First-principles data

| compound | space group | system | theory | result |
|---|---|---|---|---|
| RbZnP | No. 194 | - | DFT-r2SCAN | energy of formation -0.55 eV per atom |
| Ba2ZnAs2 | Ibam | - | DFT-HSE06 | energy of formation -1.11 eV per atom |
| Mg4PdPt3 | No. 123 | - | DFT-r2SCAN | energy of formation -0.87 eV per atom |
| Re2BeB | Cmcm | - | DFT-r2SCAN | energy of formation -0.19 eV per atom |
| SrBeSbH | No. 156 | - | DFT-HSE06 | calculated band gap 1.96 eV |
| Rh4As | No. 65 | compare: mixture | RPBE against the same mixture | energy in RPBE above the mixture of its competing phases 175 meV per atom |
| TlPd2Se3 | No. 166 | - | DFT-HSE06 | calculated least direct gap 1.01 eV |
| Ba2GeSb4S10 | P42/mbc | - | DFT-r2SCAN | electronic permittivity 6.95 |
| LiTa2Se4 | No. 164 | - | linear response in PBEsol | electron-phonon coupling λ 0.63 |
| CuZnP | F-43m | - | r²SCAN, of the electrons alone, at long wavelengths | refractive index 4.380; birefringence 0.000 |
| TlBiTe2 | R-3m | element: Tl | r²SCAN+rVV10, harmonic | root-mean-square displacement of Tl along one axis at 298 K by r2SCAN 0.152 Å |
| Ti2Pd3AgIn2 | No. 224 | - | DFT-r2SCAN | density 9.33 g/cm³; energy above competing phases 35 meV/atom; cohesive energy 4.13 eV/atom; states at Fermi level 0.75 per eV per atom |
| Zr3B4C | No. 166 | - | DFT-r2SCAN | density 6.21 g/cm³; energy above competing phases 29 meV/atom; cohesive energy 7.20 eV/atom; states at Fermi level 0.10 per eV per atom |
| Rb2Zn3Te4 | No. 21 | - | DFT-HSE06 | calculated band gap 2.15 eV |
| LuRu2Si2 | No. 139 | - | PET-OMat | rise of pressure for each kelvin at fixed volume and 300 K by a learned potential 3.88 MPa/K |
| Ti2Mo3Si3 | No. 42 | - | r²SCAN+rVV10 | volume 14.4 Å³ per atom |